Computed values

| formula | symmetry | theory | remark | highest optical phonon frequency at Γ [1/cm] |
|---|---|---|---|---|
| tetragonal In4AuTi5 | P4/mmm | PBEsol | without LO-TO splitting | 239 |
| rhombohedral Mn2YSi | R3m | PBEsol | without LO-TO splitting | 412 |
| tetragonal Sc5SbTe4 | I4/m | PBEsol | without LO-TO splitting | 225 |
| trigonal ThNa2F6 | P-31m | PET-MAD-S 1.6 (machine-learned potential) | without LO-TO splitting | 501 |
| tetragonal SnCa4P | P4/mmm | PBEsol | without LO-TO splitting | 210 |
| tetragonal In3AuTi4 | P4/mmm | PBEsol | without LO-TO splitting | 240 |
| tetragonal ZnLiPO4 | I-4 | MACE-MPA-0 (machine-learned potential) | without LO-TO splitting | 950 |
| tetragonal AuPdSc2 | P4/mmm | PBEsol | without LO-TO splitting | 249 |
| monoclinic Ti2ScKO6 | C2/c | PBEsol | without LO-TO splitting | 881 |
| orthorhombic CrAs2 | Cmc21 | PET-OMat-S (machine-learned potential) | without LO-TO splitting | 288 |
| rhombohedral Ga3B2NP4 | R3m | MACE-MPA-0 (machine-learned potential) | without LO-TO splitting | 520 |
| hexagonal Pd7Pt2 | P-62m | PBEsol | without LO-TO splitting | 210 |
| trigonal Ga2BP3 | P3m1 | PBEsol | without LO-TO splitting | 719 |
| monoclinic HgNa2F4 | C2/m | PBEsol | without LO-TO splitting | 426 |
| Rh6Zn5B | Immm | PBEsol | without LO-TO splitting | 318 |
| FeCo3Ge | Cmcm | PBEsol | without LO-TO splitting | 300 |